First-principles data

- MgCuO2 (P4/mmm): r2SCAN+rVV10 theoretical band gap Eg 0.30 eV